- hydroxylated cubic bixbyite In2O3(111) (3.4 bridging OH/nm²), C atom (in CH4InO; bonded to 3 H and In) of the adsorbed product of the step O-InMe2* + H2O → O-InMe(OH)* + CH4 (earlier: InMe3 binds at O-H and loses Me as CH4), coverage 0.56 × 10¹⁴ cm⁻²: r2SCAN+rVV10 (remark: the product may have lower forms) bond distance R(C–H) 1.09 Å, bond distance R(C–In) 2.14 Å, height z (z = 0 at the top heavy atom of the adsorbate-free surface) 2.9 Å
- clean Cu(111), C atom (in C6H14N; bonded to H, N and 2 C; one of 2 alike) of the adsorbed product of the step SiH3(NiPr2) → SiH3* + NiPr2*, coverage 1.14 × 10¹⁴ cm⁻²: r2SCAN+rVV10 (remark: the product may have lower forms) bond distance R(C–H) 1.12 Å, bond distance R(C–N) 1.49 Å, C-C bond distance 1.53 Å, height z (z = 0 at the top heavy atom of the adsorbate-free surface) 2.6 Å
- clean W(110), C atom (in C5H5Co; bonded to H, 2 C and Co; one of 5 alike) of the adsorbed product of the step Co(C5H5)(CO)* → Co(C5H5)* + CO* (earlier: CoCp(CO)2 dissociates at its bond to CO), coverage 0.88 × 10¹⁴ cm⁻²: r2SCAN+rVV10 (remark: the product may have lower forms) bond distance R(C–H) 1.08 Å, minimum C–C bond length 1.42 Å, longest C–C bond length 1.43 Å, bond distance R(C–Co) 2.10 Å, height z (z = 0 at the top heavy atom of the adsorbate-free surface) 3.5 Å
- OH-terminated m-ZrO2(001) (7.5 bridging OH nm⁻²), C atom (in C6H16HfN2; bonded to 3 H and N; one of 2 alike) of the adsorbed product of the step O-H* + O-Hf(NEtMe)3* → (O)2Hf(NEtMe)2* + HNEtMe (earlier: Hf(NEtMe)4 binds at O-H and loses NEtMe as HNEtMe), coverage 0.93 × 10¹⁴ cm⁻²: r2SCAN+rVV10 (remark: the product may have lower forms) bond distance R(C–H) 1.10 Å, bond distance R(C–N) 1.45 Å, height z (z = 0 at the top heavy atom of the adsorbate-free surface) 3.2 Å